Simulation summary

1. strontium tantalum oxide Sr3Ta5O15 (P4/mbm, No. 127): HSE calculated density 7.64 g cm⁻³, energy above the convex hull of competing phases 43 meV per atom
2. titanium tungsten carbide Ti4WC5 (R-3m, No. 166): r²SCAN+rVV10 calculated density 7.15 g cm⁻³, energy above the convex hull of competing phases 48 meV per atom, atomization energy per atom 7.49 eV per atom, DOS at the Fermi level 0.20 per eV per atom
3. niobium selenide Nb3Se2 (P-3m1, No. 164): rev-vdW-DF2 calculated density 7.15 g cm⁻³, energy above the convex hull of competing phases 268 meV per atom, DOS at the Fermi level 0.65 per eV per atom
4. barium aluminum nitride Ba3Al3N5 (P-1, No. 2): r²SCAN calculated density 5.24 g cm⁻³, energy above the convex hull of competing phases 42 meV per atom, atomization energy per atom 4.89 eV per atom
5. W2AlSi3 (P4mm): r²SCAN+rVV10 calculated density 9.64 g cm⁻³, energy above the convex hull of competing phases 11 meV per atom, atomization energy per atom 6.12 eV per atom, DOS at the Fermi level 0.32 per eV per atom
6. Mg5Tc2 intermetallic (P6_3/mmc, No. 194): r²SCAN calculated density 3.93 g cm⁻³, energy above the convex hull of competing phases 257 meV per atom, atomization energy per atom 2.77 eV per atom, DOS at the Fermi level 0.27 per eV per atom
7. Th2CBr3 (C2/m, No. 12): r²SCAN+rVV10 calculated density 6.97 g cm⁻³, energy above the convex hull of competing phases 5 meV per atom, atomization energy per atom 5.64 eV per atom
8. Hf2Pd3Cu intermetallic (P4mm, No. 99): r²SCAN calculated density 12.50 g cm⁻³, energy above the convex hull of competing phases -17 meV per atom, atomization energy per atom 5.52 eV per atom, DOS at the Fermi level 0.30 per eV per atom
9. Ag2ZnGeTe4 (I-42m, No. 121): r²SCAN calculated density 5.86 g cm⁻³, energy above the convex hull of competing phases 30 meV per atom, atomization energy per atom 2.71 eV per atom
10. SrBi2O4 (C2/m): r²SCAN+rVV10 calculated density 7.59 g cm⁻³, energy above the convex hull of competing phases -23 meV per atom, atomization energy per atom 4.51 eV per atom [experimental value: density = 7.392 g/cm³ (from XRD lattice parameters)]
11. Rb5O2F (Cmcm, No. 63): r²SCAN calculated density 3.11 g cm⁻³, energy above the convex hull of competing phases 56 meV per atom, atomization energy per atom 2.74 eV per atom
12. tetradymite-type Sb2Te2Se (R-3m, No. 166): r²SCAN+rVV10 calculated density 6.15 g cm⁻³, energy above the convex hull of competing phases -11 meV per atom, atomization energy per atom 2.84 eV per atom
13. platinum germanide Pt5Ge2 (P6_3cm, No. 185): r²SCAN calculated density 16.12 g cm⁻³, energy above the convex hull of competing phases 203 meV per atom, atomization energy per atom 5.33 eV per atom, DOS at the Fermi level 0.45 per eV per atom
14. SmGaTe2 (P21/m): r²SCAN+rVV10 calculated density 7.18 g cm⁻³, energy above the convex hull of competing phases 26 meV per atom
15. Sr5Bi2O2 (P4/mmm): r²SCAN calculated density 5.66 g cm⁻³, energy above the convex hull of competing phases 56 meV per atom, atomization energy per atom 4.07 eV per atom
16. HfTiRe intermetallic (Imma, No. 74): r²SCAN calculated density 12.98 g cm⁻³, energy above the convex hull of competing phases -27 meV per atom, DOS at the Fermi level 1.04 per eV per atom
17. IrCu3 intermetallic (Pnma, No. 62): r²SCAN calculated density 12.87 g cm⁻³, energy above the convex hull of competing phases 32 meV per atom, atomization energy per atom 4.67 eV per atom, DOS at the Fermi level 0.41 per eV per atom
18. Cu7Au intermetallic (Fm-3m, No. 225): r²SCAN calculated density 10.85 g cm⁻³, energy above the convex hull of competing phases 24 meV per atom, atomization energy per atom 3.82 eV per atom, DOS at the Fermi level 0.27 per eV per atom
19. GdZn3 intermetallic (Pnma, No. 62): r²SCAN calculated density 8.00 g cm⁻³, energy above the convex hull of competing phases -2 meV per atom, atomization energy per atom 2.47 eV per atom, DOS at the Fermi level 0.51 per eV per atom
20. magnesium platinum germanide Mg2Pt5Ge (Pbam, No. 55): r²SCAN calculated density 15.15 g cm⁻³, energy above the convex hull of competing phases -77 meV per atom, atomization energy per atom 5.20 eV per atom, DOS at the Fermi level 0.12 per eV per atom
21. SiTe (Cmc2_1, No. 36): vdW-DF3-opt2 calculated density 4.63 g cm⁻³, energy above the convex hull of competing phases 39 meV per atom
22. LaRhO3 (Pnma): r²SCAN+rVV10 calculated density 7.75 g cm⁻³, atomization energy per atom 6.17 eV per atom [experimental value: density = 7.866 g/cm³ (perovskite, from unit-cell volume)]
23. calcium magnesium germanide Ca2MgGe2 (C2/m, No. 12): r²SCAN calculated density 3.46 g cm⁻³, energy above the convex hull of competing phases 62 meV per atom, atomization energy per atom 3.36 eV per atom, DOS at the Fermi level 0.19 per eV per atom
24. barium zinc oxide BaZnO2 (P3_121, No. 152): r²SCAN calculated density 5.80 g cm⁻³, energy above the convex hull of competing phases -11 meV per atom, atomization energy per atom 4.56 eV per atom